With MACE-MPA-0 (machine-learned potential), we obtain for Al₂BiLaO₆ (P3̄m1) a softest optical mode frequency at q = 0 (negative if unstable) of 66.83 cm^-1.
With PBEsol+DMFT, we obtain for TiWSr₂O₆ (C2/m) (-1.6% uniaxial strain along [100]) a maximum long-time d-shell magnetic moment in the paramagnetic phase of 0.071 μ_B, a max. instantaneous d moment of 1.303 μ_B and a quasiparticle mass enhancement of 1.059.
Calculations on layered NbLiO₂ (-1.2% uniaxial strain along [11-20]) with DFT (PBEsol) yield an effective mass of electrons of 1.45 m₀.
Calculations on Mg2Cd2HgTe5 (Cm) (-2% biaxial strain in the (001) plane) with DFT (PBEsol) yield a reciprocal of the direction-averaged inverse hole effective mass of 0.210 m₀, an energy relative to the unstrained structure of 4.252 meV/atom and an average in-plane normal stress (+ tensile, − compressive) of -0.974 GPa.
Calculations on InCuAg₂S₄ (Ama2) with N12 (remark: doubtful: it includes the strain energy of another functional's geometry) yield an energy relative to the I4̄ ordering of 13.02 meV/atom.
With DFT (r2SCAN), we obtain for Cd₂Ge₃O₈ (C2/m) (+2.4% uniaxial strain along [100], other dimensions held) (remark: doubtful) a reciprocal of the direction-averaged inverse hole effective mass of 1.888 m₀.
Calculations on tetragonal HfSrO₃ (I4/mcm) (-0.75% uniaxial strain along [110]) with DFT (PBEsol) yield an effective mass of electrons of 0.63 m₀.
Calculations on Ga5As4Sb (R-3m) with DFT (r2SCAN) yield a calculated density of 6.418 g/cm^3, a mean NN distance of 2.639 Å, a unit-cell parameter a of 3.800 Å, a c of 47.79 Å and a mean distance between the gallium site and the 6 closest atoms of 2.717 Å.
With MACE-MPA-0 (machine-learned potential), we obtain for Ti₂LaNaO₆ (P4/mmm) an elastic constant C44 of 86.47 GPa, an isotropic Poisson ratio (VRH) of 0.284, an isotropic aggregate VP of 8.029 km s⁻¹, a S-wave velocity of the polycrystalline material of 4.411 km s⁻¹ and a θD from elastic constants of 640.1 K.
With rev-vdW-DF2, we obtain for Al₅B₂N₅P₂ (R3m) an electronic DOS in a window of about ±0.4 eV centered on the Fermi energy of 0.272 states/eV per atom.
With hybrid DFT (HSE06), we obtain for AgPt₂Mg₆ (P3̄m1) a calculated band gap Eg of 0.00 eV.
In the lab, ZrO2 (phase not stated) shows a band gap of 5.8 eV (gate oxide). Calculations on polar orthorhombic ZrO₂ (+3% biaxial strain in the (010) plane) with DFT (LDA) yield a calculated band gap Eg of 3.72 eV.